First-principles data

hydroxylated (1$\bar{1}$02) surface of α-Al$_2$O$_3$ at OH coverages of 4.1 nm⁻² (terminal) and 4.1 nm⁻² (bridging), band of the bend of OH bonded to three Al (the 2nd highest in wavenumber of 4 such; one mode per cell) at the reacting site after the step O-H* + HfCl4 → O-HfCl3* + HCl, cell area 1.2 nm²
functional: rev-vdW-DF2
remark: such values missed their lab check in r2SCAN+rVV10; the product may have lower forms
ν̃_harm: 1105 cm⁻¹

anatase (titanium(IV) oxide), vacancy–H complex ($\mathrm{v_{O}}$–$\mathrm{H_{i}}$), charge +1, C2v symmetry, local vibrational mode: the highest of 2
functional: r2SCAN
remark: the H fills the vacancy
ν$_{harm}$: 1296 cm⁻¹
harmonic wavenumber for a supercell of 72 lattice sites with single-k-point sampling: 1294 cm⁻¹
harmonic frequency with the defect's H replaced by D: 953 cm⁻¹